trigonal InGa3NSb3 [P3m1] / GAM / volume: 28.5 Å³/atom
rhombohedral Sr3La4O9 [R32] / MACE-MPA-0 (machine-learned potential) / bulk modulus: 90 GPa
monoclinic NbVRu [Cm] / r2SCAN / volume: 14.9 Å³/atom
ScCuSnS3 [Cmc21] / PBEsol (remark: doubtful) / mean electronic relative permittivity: 12.50 / long-wavelength refractive index (mean over directions): 3.536